First-principles data

Task: estimate the r²SCAN ΔSCF on r²SCAN+rVV10 geometries result for a surface Co atom (bonded to 9 Co, and to Si of the adsorbate; level with the adsorbate-free surface's top heavy atom) beside reacted SiMe3(NHSiMe3) (split into C5H16NSi2 (on Co) and CH3 (on Co)) on adsorbate-free Co(0001) (coverage 0.68 per nm²) (remark: its lab check passed, but had no case like this; other products may be lower; about the mean of a spin-split line).
Answer: Co 2p3/2 CLS relative to the substrate component -0.04 eV, initial-state contribution to the Co 2p3/2 core-level shift relative to the substrate peak -0.15 eV and final-state component of the Co 2p3/2 CLS (referenced to the substrate line) 0.11 eV